- Mg₂Pd₃Ag in P4/mmm, no. 123: DFT (r2SCAN) real permittivity ε′ at 633 nm -9.4, imaginary permittivity ε″ at 633 nm 12